Computed values

With LAK ΔSCF on r²SCAN geometries, we obtain for a Zn atom (with a share of the trapped electrons; neighbours O at 1.95, 1.99 and 2.02 Å; nearest metal Zn at 2.44 Å; 3.89 Å from the defect) at an O vacancy holding one H (charge -1; as H on metal; the missing O was bonded to 4 Zn; nearest metals Zn at 1.8 Å, Zn at 1.9 Å, Zn at 2.1 Å, Zn at 2.7 Å and Zn at 3.1 Å) in amorphous InZnO_x (In/Zn = 1/5) (remark: not checked against measurements; a learned potential made the glass; it may ionize in a larger cell; metals trap two of the electrons, and in HSE06 such forms are almost never as stable as charge +1; without the cell's charged background, about 0.2 eV higher per unit of positive charge) a Zn 2p core-level binding energy shift relative to the Zn average in the defect-free film of -0.12 eV.